Ta2Se (P4/nmm), Zn substituting for Ta (14-fold site), 1 in 16
functional: HSE06+D3(BJ)
density of electronic states g(E) within roughly 0.4 eV on either side of the Fermi level: 0.355 states/eV per atom